First-principles data

1. Hf4 Se1 Te7, two-dimensional structure: LDA (remark: doubtful: it includes the strain energy of another functional's geometry) mixing energy relative to isostructural HfSe2 and HfTe2 sheets 0.390 meV atom⁻¹
2. Hf4Te3Se5, sheet: HSE06 (remark: doubtful: it includes the strain energy of another functional's geometry) mixing energy relative to isostructural HfSe2 and HfTe2 sheets 6.750 meV atom⁻¹
3. Hf1 Se1 Te1, two-dimensional structure: MACE-MPA-0 (machine-learned potential) (remark: doubtful: the cell and its end members may not have kept one structure) mixing energy relative to isostructural HfSe2 and HfTe2 sheets 4.756 meV atom⁻¹